Simulation summary

We ran r²SCAN on Sr2MnMoO6 (I4/mmm) and found that its net magnetization is 0.4 μ_B/atom.

We ran r2SCAN+rVV10 on SrHg3 (No. 194) and found that its net magnetization is 0.0 μ_B/atom.

We ran GGA-PBE on Co2Th3Te4 (I-42d) and found that its net magnetization is 0.0 μ_B/atom.

When CsCaAlF6 (No. 216) is calculated with HSE, the net magnetization is 0.0 μ_B/atom.

When LuHf3Rh2 (No. 42) is calculated with r²SCAN (remark: the magnetic order is undecided), the net magnetization is 0.1 μ_B/atom.

When TaCo5 (F-43m) is calculated with r²SCAN, the net magnetization is 1.3 μ_B/atom.

When HfZr2MoAl3 (No. 187) is calculated with r²SCAN, the net magnetization is 0.0 μ_B/atom.

When MnCN2 (No. 194) is calculated with r²SCAN, the net magnetization is 0.0 μ_B/atom.

When NbS3-I (No. 2) is calculated with r2SCAN+rVV10, the net magnetization is 0.0 μ_B/atom.

When YHf2Ir3 (No. 123) is calculated with r²SCAN, the net magnetization is 0.0 μ_B/atom.

We ran r2SCAN+rVV10 on KInSe2 (No. 166) and found that its net magnetization is 0.0 μ_B/atom.

We ran r²SCAN on NaCaP3O9 (P-1) and found that its net magnetization is 0.0 μ_B/atom.

When B-type AlP3O9 (P21/c) is calculated with r2SCAN+rVV10, the net magnetization is 0.0 μ_B/atom.

When KCo2Se2 (No. 139) is calculated with GGA-PBE, the net magnetization is 0.4 μ_B/atom.

When K2MnPdF6 (No. 83) is calculated with r2SCAN+U, the net magnetization is 0.0 μ_B/atom.

We ran r2SCAN+rVV10 on Cs2TaCl6 (No. 225) and found that its net magnetization is 0.1 μ_B/atom.

We ran GGA-PBE on PbSeO3 (No. 11) and found that its net magnetization is 0.0 μ_B/atom.

When ThNb4C4 (No. 87) is calculated with r²SCAN, the net magnetization is 0.0 μ_B/atom.

When BaMn2Bi2 (I4/mmm) is calculated with r²SCAN, the net magnetization is 0.0 μ_B/atom.

When RbPO3 (No. 14) is calculated with r²SCAN, the net magnetization is 0.0 μ_B/atom.

We ran r2SCAN+rVV10 on BaMnCu3Ge3 (No. 129) and found that its net magnetization is 0.0 μ_B/atom.

When HfVO3 (No. 161) is calculated with r2SCAN+U, the net magnetization is 0.0 μ_B/atom.

We ran r2SCAN+U on AgMoO2F4 (P2/m) and found that its net magnetization is 0.0 μ_B/atom.

When TiMnCoGe (P42/mmc) is calculated with r²SCAN, the net magnetization is 0.8 μ_B/atom.

We ran r2SCAN+rVV10 on As2SeS (No. 7) and found that its net magnetization is 0.0 μ_B/atom.

We ran GGA-PBE on TlBiO2 (No. 15) and found that its net magnetization is 0.0 μ_B/atom.

We ran r²SCAN on Li8Pd9Pb3 (R-3m) and found that its net magnetization is 0.0 μ_B/atom.

We ran r²SCAN on K2FeH5 (No. 8) and found that its net magnetization is 0.0 μ_B/atom.

We ran r2SCAN+U on VWO4 (No. 65) and found that its net magnetization is 0.5 μ_B/atom.

When LuZr2Si2 (No. 127) is calculated with r²SCAN, the net magnetization is 0.1 μ_B/atom.

We ran r2SCAN+rVV10 on BaNH (No. 107) and found that its net magnetization is 0.0 μ_B/atom.

When Na2CdS2 (Ibam) is calculated with r2SCANh, the net magnetization is 0.0 μ_B/atom.